Compound  Space group  Case  Method  Result
TaNbCo  Fmmm  (110) surface, 8.5 Å film  SOGGA  workfunction 4.17 eV
Fe2Pd8Au  C2/m  (110) surface, 11.2 Å film  DFT-PBEsol  γ_surf 1.99 J m-2
monoclinic scandium indium nitride Sc2InN3  #15  neutral In on the Sc site (InSc) (site 2 of 2), 36-atom cell, from the pure elements  r2SCAN+D3(BJ)  formation enthalpy 4.66 eV
monoclinic Ge2SnTe4  #12  -  r2SCAN+SOC  DOS within ~0.2 eV of E_F 0.386 states/eV per atom
tetragonal Y-Sc-Zn compound YSc2Zn  #123  Ni substituting for Zn (NiZn), 1 in 8  r2SCAN+rVV10  DOS within ~0.4 eV of E_F 1.158 states/eV per atom
cubic La-Cu compound LaCu5  #216  neutral H interstitial (H_i), 24-atom cell  DFT (LDA)  DOS within ~0.4 eV of E_F 0.424 states/eV per atom
cubic magnesium cobalt gallium carbide MgCo6GaC2  #225  -  DFT-PBEsol  DOS within ~0.4 eV of E_F 0.838 states/eV per atom; spin polarisation near the Fermi level -11.52 %; largest atomic spin magnetic moment 0.177 μ_B
monoclinic potassium lithium zinc telluride KLiZnTe2  #12  (100) surface, 6.0 Å film  HSE12  theoretical direct band gap 2.552 eV
cubic Mn-Rh-Ga compound MnRh2Ga  #225  (110) surface, 10.6 Å film  N12  theoretical band gap 0.00 eV
tetragonal V-Pd-Cu compound VPd5Cu4  #123  (101) surface, 11.8 Å film  hybrid DFT (HSE06)  magnetization M 0.25 Bohr magnetons per atom
orthorhombic zinc vanadium aluminum oxide ZnVAlO4  #74  Mg substituting for vanadium (Mg_V), 1 in 4  DFT (r2SCAN)  DOS within ~0.4 eV of E_F 0.189 states/eV per atom; spin polarisation near the Fermi level 100 %; total spin magnetic moment of the cell 5 μ_B; largest atomic spin magnetic moment 1.599 μ_B
monoclinic cesium silver niobium selenide Cs2AgNbSe4  #15  -  DFT (r2SCAN)  theoretical widest DOS gap near the Fermi level E_F 2.122 eV; theoretical energy separation between the highest filled and lowest empty states 2.122 eV